Simulation summary

[harmonic transition-state theory on optB88-vdW//rev-vdW-DF2] the reaction RuCp2* + O* → Ru(cyclo[CCHCHCHCH])(Cp)* + OH* on Ru(0001) precovered with 10.1 O per nm², 1.59 nm² cell (remark: the same calculation in rev-vdW-DF2 missed its lab check on clean surfaces' barriers; includes a transfer of charge that depends on the cell, and is probably overstated; may be too fast, as any rise to the separated fragments isn't counted): common logarithm of the rate constant of the forward reaction in s⁻¹ per site, at 200 °C and unit coverages = 0.2, common logarithm of the rate constant of the forward reaction in s⁻¹ per site, at 300 °C and unit coverages = 2.2, common logarithm of the rate constant of the forward reaction in s⁻¹ per site, at 400 °C and unit coverages = 3.6
[harmonic transition-state theory on optB88-vdW//rev-vdW-DF2] AlBrI_ad → AlI_ad + Br_ad on Al-terminated γ-TiAl (110) (remark: the same calculation in rev-vdW-DF2 missed its lab check on barriers): log10 of the rate constant of the forward reaction in s⁻¹ at 200 °C = 9.5, log10 of the rate constant of the forward reaction in s⁻¹ at 300 °C = 10.0, log10 of the rate constant of the forward reaction in s⁻¹ at 400 °C = 10.3, log10 of the reverse rate constant in s⁻¹ at 300 °C, per site at unit coverages = 11.6